Calculated properties

CaLa2SbN (P4/mmm), neutral La vacancy, 30-atom cell / r2SCAN / mean outward shift of the defect site's first shell of neighbours 0.127 Å / largest shift of a host atom 0.322 Å
tetragonal AlMnCr (I4mm, #107), Nb substituting for Cr (Nb<sub>Cr</sub>), 1 in every 9 substituted / r2SCAN+rVV10 / substitution energy 0.38 eV
monoclinic PtSn<sub>4</sub>S<sub>3</sub>Se<sub>7</sub> (Cm, #8), ultrathin sheet, 1L / rVV10 (remark: doubtful) / electron affinity 5.34 eV
hexagonal SnZr<sub>2</sub> (P6<sub>3</sub>/mmc, #194) / PET-OMat-S (machine-learned potential) / energy of formation -0.47 eV/atom
Li2EuGeS4 (I-42m), (100) surface, 9.7 Å film / PBEsol / net moment 0.88 μB/atom
monoclinic Mo<sub>2</sub>WGe<sub>3</sub>Si<sub>3</sub> (Cm, #8), Nb substituting for Mo (Nb<sub>Mo</sub>) (next to 6 Ge and 4 Si), 1 in every 6 substituted / rev-vdW-DF2 (remark: doubtful: it includes the strain energy of another functional's geometry) / substitution energy -0.26 eV
(100) tetragonal Co<sub>5</sub>V<sub>2</sub>Ta surface (I4/mmm, #139), 5.4 Å thick / PBEsol / density of states within about 0.2 eV of the Fermi level 1.375 states/eV per atom / spin polarisation near the Fermi level -21.89 % / largest spin moment on one atom 1.216 μB
orthorhombic Bi<sub>2</sub>In<sub>5</sub>Te (Fmm2, #42), neutral In vacancy (V<sub>In</sub>) (next to 4 In and 1 Te), 32-atom supercell, referenced to the pure elements / HSE06 (remark: doubtful: it includes the strain energy of another functional's geometry) / defect formation energy 0.28 eV
monoclinic AuAgBa<sub>4</sub>O<sub>4</sub>F<sub>2</sub> (C2/m, #12) / PBEsol / energy of formation -2.32 eV/atom
Ti2Cr2AlC3 (P63/mmc), Mn substituting for Cr, 25% Mn / AM05 / density of states within about 0.4 eV of the Fermi level 0.525 states/eV per atom / spin polarisation near the Fermi level 4.70 % / net spin moment of the cell 4.672 μB / largest spin moment on one atom 1.833 μB
orthorhombic SnAl<sub>3</sub>Nb<sub>12</sub> (Pmmm, #47), neutral Nb vacancy (V<sub>Nb</sub>) (site 5 of 5), 32 atoms per supercell / LDA / density of states within about 0.4 eV of the Fermi level 1.110 states/eV per atom
tetragonal Al<sub>3</sub>Ti (I4/mmm, #139), Nb substituting for Ti (Nb<sub>Ti</sub>) (site 2 of 2), 25% Nb-doped / revTPSS / density of states within about 0.4 eV of the Fermi level 0.321 states/eV per atom
Pd2Ag7 (P-31m) / EAM (force field) / volume 16.5 Å³/atom
AgNbSe3 (Cmcm), (100) surface, 5.2 Å slab / r2SCAN+SOC (remark: doubtful: it includes the strain energy of another functional's geometry) / surface energy 0.90 J/m2
Mg2Zn3Se4Te (R3m) / PBEsol / hole mass (harmonic mean over directions) 0.402 m_e / shear modulus (Hill average) 18.16 GPa / Young's modulus (Hill average) 48.88 GPa / elastic constant C11 84.09 GPa / elastic constant C12 37.50 GPa
ZrNiSi (P4/nmm) / LDA / density of states within about 0.2 eV of the Fermi level 0.602 states/eV per atom
(10-10) trigonal Al<sub>2</sub>AgAu<sub>2</sub>Mg surface (P-3m1, #164), 7.8 Å thick / PBEsol / density of states within about 0.2 eV of the Fermi level 0.268 states/eV per atom
(11-20) hexagonal Sn<sub>2</sub>CuCo surface (P-6m2, #187), 4.0 Å thick / PBEsol / surface energy 1.19 J/m2
Pd4AuIn3 (P4/mmm) / rMS-RPBEl / density of states within about 0.4 eV of the Fermi level 0.369 states/eV per atom
monoclinic CoI<sub>3</sub> (C2/m, #12) / HSE06 / computed band gap 1.63 eV
In5Al2Sb7 (Cm), B substituting for Al (site 1 of 2), 1 in 6 / MACE-MPA-0 (machine-learned potential) / substitution energy 2.12 eV
trigonal AuLaAs (P3m1, #156), neutral interstitial C atom (C<sub>i</sub>), 27-atom supercell, referenced to the pure elements / HSE06 (remark: doubtful: it includes the strain energy of another functional's geometry) / defect formation energy 2.36 eV
(110) tetragonal Ni<sub>2</sub>PdPtFe<sub>2</sub> surface (P4/mmm, #123), 11.1 Å thick / PET-OMat-S (machine-learned potential) / surface energy 2.00 J/m2
(100) orthorhombic ordered Ta<sub>0.5</sub>Nb<sub>1.5</sub>C surface (Pmn2<sub>1</sub>, #31), 9.2 Å thick / PET-MAD-S 1.6 (machine-learned potential) / surface energy 3.36 J/m2
orthorhombic In<sub>6</sub>P<sub>5</sub>As (Pmm2, #25), Al substituting for In (Al<sub>In</sub>) (site 4 of 4), 1 in every 12 substituted / HSE06 / computed widest gap near the Fermi level 1.428 eV / computed gap between filled and empty levels 1.428 eV
monoclinic Ni<sub>3</sub>CoFe (Cm, #8) / WC / net moment 1.24 μB/atom
orthorhombic Zn<sub>5</sub>Rh<sub>5</sub>Sr<sub>2</sub> (Pmmm, #47), neutral Rh vacancy (V<sub>Rh</sub>) (next to 3 Rh and 5 Zn), 24-atom supercell, referenced to the pure elements / PBEsol / defect formation energy 1.35 eV
Co4Pt3Ni (Immm) / MACE-MPA-0 (machine-learned potential) / energy of formation -0.08 eV/atom
tetragonal Ru<sub>2</sub>EuSi<sub>2</sub> (I4/mmm, #139) / optB86b-vdW+U / density of states within about 0.4 eV of the Fermi level 0.614 states/eV per atom / spin polarisation near the Fermi level 28.47 % / largest spin moment on one atom 6.695 μB
rhombohedral CdRbK<sub>3</sub>P<sub>2</sub> (R3m, #160) / PBEsol / hole mass (harmonic mean over directions) 2.113 m_e / shear modulus (Hill average) 8.08 GPa / Young's modulus (Hill average) 20.96 GPa / highest zone-centre vibration of the computed cell 344.3 cm⁻¹ / energy of mixing from Rb4CdP2 and K4CdP2 in the R-3m structure 2.124 meV/atom / Poisson's ratio (Hill average) 0.297
Au2CuAg3In8 (P1) / r2SCAN / density 9.227 g/cm³ / mean distance to the nearest neighbour 2.792 Å / lattice constant a 6.882 Å / lattice constant b 7.111 Å / lattice constant c 7.160 Å / mean distance from Ag to its 10 nearest neighbours 2.902 Å
tetragonal InAg<sub>2</sub>Au (I-4m2, #119), Cd substituting for In (Cd<sub>In</sub>), 1 in every 8 substituted / r2SCAN / substitution energy -0.08 eV